DFT results

At the Meep, on r2SCAN level, Fe2Co3Ga (space group P-3m1) shows a wire-grid extinction ratio at 365 nm of 31.2 dB and a wire-grid transmittance at 365 nm of 68 %. At the Meep, on r2SCAN+U with the gap of HSE06 level, Ba2CuSi2O7 (space group P-42_1m) shows a wire-grid extinction ratio at 365 nm of 0.0 dB and a wire-grid transmittance at 365 nm of 96 %. According to Meep, on r2SCAN, TlNi3O6 (space group Cmcm) (gap: own, wavelength: 365, period: 100, width: 30, height: 150) has a wire-grid extinction ratio at 365 nm of 19.5 dB and a wire-grid transmittance at 365 nm of 66 %. According to Meep, on r2SCAN with the gap of HSE06, glaserite-type Rb3NaRu2O8 has a wire-grid extinction ratio at 365 nm of 1.7 dB and a wire-grid transmittance at 365 nm of 90 %. According to Meep, on r2SCAN+rVV10, LiSrSb2 (space group P4/nmm) has a wire-grid extinction ratio at 365 nm of 17.9 dB and a wire-grid transmittance at 365 nm of 68 %. At the Meep, on r2SCAN+U with the gap of HSE06 level, triclinic NiV2O6 shows a wire-grid extinction ratio at 365 nm of 1.3 dB and a wire-grid transmittance at 365 nm of 95 %. At the Meep, on r2SCAN level, Pd6Cu7 (space group P6_3/mmc) shows a wire-grid extinction ratio at 365 nm of 28.1 dB and a wire-grid transmittance at 365 nm of 68 %. According to Meep, on r2SCAN, Fe6CoAl (space group P4/mmm) has a wire-grid extinction ratio at 365 nm of 29.9 dB and a wire-grid transmittance at 365 nm of 67 %. According to Meep, on PBEsol, Co13Pt3 (space group P-6m2) (gap: HSE06, wavelength: 365, period: 100, width: 30, height: 150) has a wire-grid extinction ratio at 365 nm of 28.2 dB and a wire-grid transmittance at 365 nm of 72 %. According to Meep, on r2SCAN, CaMn2Bi2 (space group P-3m1) (gap: own, wavelength: 365, period: 100, width: 30, height: 150) has a wire-grid extinction ratio at 365 nm of 31.7 dB and a wire-grid transmittance at 365 nm of 65 %. According to Meep, on r2SCAN+rVV10, Sb5Se (space group Imm2) has a wire-grid extinction ratio at 365 nm of 23.5 dB and a wire-grid transmittance at 365 nm of 74 %. According to Meep, on r2SCAN+rVV10 with the gap of HSE06, PaVO5 (space group Pbcm) has a wire-grid extinction ratio at 365 nm of 3.3 dB and a wire-grid transmittance at 365 nm of 91 %. At the Meep, on r2SCAN level, β-V2N (space group P-31m) shows a wire-grid extinction ratio at 365 nm of 31.7 dB and a wire-grid transmittance at 365 nm of 67 %. At the Meep, on r2SCAN level, Y6C3Te2 (space group C2/m) shows a wire-grid extinction ratio at 365 nm of 18.4 dB and a wire-grid transmittance at 365 nm of 69 %. According to Meep, on r2SCAN, PuIn2Sb (space group P4/mmm) has a wire-grid extinction ratio at 365 nm of 27.9 dB and a wire-grid transmittance at 365 nm of 68 %. According to Meep, on r2SCAN, CuRh2Te4 (space group C2/m) has a wire-grid extinction ratio at 365 nm of 19.5 dB and a wire-grid transmittance at 365 nm of 63 %. At the Meep, on r2SCAN level, ScTa3N4 (space group Pm-3m) shows a wire-grid extinction ratio at 365 nm of 7.1 dB and a wire-grid transmittance at 365 nm of 49 %. At the Meep, on r2SCAN level, TbNb6Sn6 (space group P6/mmm) shows a wire-grid extinction ratio at 365 nm of 32.9 dB and a wire-grid transmittance at 365 nm of 65 %. According to Meep, on r2SCAN, Ta2Ga4C5 (space group R-3m) has a wire-grid extinction ratio at 365 nm of 23.5 dB and a wire-grid transmittance at 365 nm of 67 %. According to Meep, on r2SCAN+rVV10, La4Ni3Sb8 (space group I-42m) has a wire-grid extinction ratio at 365 nm of 26.2 dB and a wire-grid transmittance at 365 nm of 65 %. According to Meep, on r2SCAN, Pd5GeSb (space group P6_3cm) (gap: HSE06, wavelength: 365, period: 100, width: 30, height: 150) has a wire-grid extinction ratio at 365 nm of 21.4 dB and a wire-grid transmittance at 365 nm of 64 %. According to Meep, on PBEsol, Ho6ErS8 (space group Fm-3m) (gap: HSE06, wavelength: 365, period: 100, width: 30, height: 150) has a wire-grid extinction ratio at 365 nm of 8.9 dB and a wire-grid transmittance at 365 nm of 77 %. According to Meep, on r2SCAN, SrRh2 (space group Fd-3m) has a wire-grid extinction ratio at 365 nm of 22.4 dB and a wire-grid transmittance at 365 nm of 65 %. At the Meep, on r2SCAN+rVV10 with the gap of HSE06 level, Ba2Mn2P2O (space group P6_3/mmc) shows a wire-grid extinction ratio at 365 nm of 23.5 dB and a wire-grid transmittance at 365 nm of 68 %.